Computed values

crystal	symmetry	functional	remark	B0 [GPa]
Mg4PtSn	R-3m	HSE06	-	54
CuLa3	P4/mmm	PBEsol	-	33
In2Au5Pd	Pbam	PBEsol	-	148
W2InScO8	P-3m1	LDA	-	47
Cu4PtCo2	P1	EAM (force field)	-	161
AlMnSi	I4mm	PBEsol	-	182
SnAu3Mg2Sr3	Amm2	PET-OMAD-S (machine-learned potential)	-	46
Ga2CuAu4Sr	R-3m	PET-OMat-S (machine-learned potential)	-	65
Nb2Ta3V2C7	R3m	PBEsol	-	326
Ag5Au2Pd	Pbam	PET-OMat-S (machine-learned potential)	-	104
ordered Ba0.25Sr0.5Ca0.25S	Cmmm	PBEsol	-	53
Co2Pt3Ni	P-3m1	PET-OMat-S (machine-learned potential)	-	204
Cu4PdAg3Hf4	I4mm	PBEsol	-	150
NbTi2P	Cmcm	r2SCAN	-	173
ordered Ta0.25Nb0.75Cr2	P-4m2	PET-OMat-S (machine-learned potential)	-	220
AgLiK2Rb2As2	P-1	r2SCAN	-	20
Ag2PtY	I4/mmm	PET-OMAD-S (machine-learned potential)	-	113
MnV2Ti	Immm	r2SCAN	-	191
Al5NiPt3	P3m1	PBEsol	-	144
W4Os8Ga3Sn	I4/mmm	PET-OMAD-S (machine-learned potential)	-	276
K5H4F	Immm	PBEsol	-	17
Y2Mg3	P4/mmm	PET-MAD-S 1.6 (machine-learned potential)	-	40
ordered InSb0.75P0.25	P-43m	MACE-MPA-0 (machine-learned potential)	-	44
TiMnAl2	P4/mmm	PET-OMat-S (machine-learned potential)	-	117
AlIr2W	P4/mmm	r2SCAN	-	302
Ga2WHf2	P4/mbm	SevenNet-l3i5 (machine-learned potential)	-	164
Al2B4As3PSb2	Cm	r2SCAN	-	100
Sc4Ag2InAl	R-3m	PET-OMat-S (machine-learned potential)	-	75
AgCu2Fr3Sb2	C2/m	PET-MAD-S 1.6 (machine-learned potential)	-	21
Cs4RhO4	C2/m	SevenNet-l3i5 (machine-learned potential)	-	25
AuAg3In4As8	P-1	PET-MAD-S 1.6 (machine-learned potential)	doubtful: it relaxed to a cell whose proportions differ from the given one's by over 8%	43
BeCs4As2	R-3m	PET-OMAD-S (machine-learned potential)	-	14